Simulation summary

- HfZrO4 [Pc], La–N complex (La_Zr–N_O), an ordered alloy, in its lowest form at each charge: DD-r2SCAN (remark: not checked against measurements) relaxation volume ΔV_rel of the 0 charge state 12.6 Å^3, rate of change of formation energy with (001) in-plane biaxial tensile strain at charge 0 -198 meV/%, slope of defect formation energy vs. axial tensile strain, uniaxial stress in the [100] direction, q = 0 -90 meV/%
- Al3Ir [P63/mmc], O–vacancy complex (O_i–v_Al), vacancy on the 4f Al site: DFT-r2SCAN (remark: the lattice has imaginary phonons in one or more functionals; a host atom left its site as it relaxed) Ω_rel (supercell size: 192 sites) 3.6 Å^3, shortest defect–Al distance 1.85 Å, O defect to vacant-site-center distance 2.01 Å, Bader charge on the O point-defect atom -1.89 e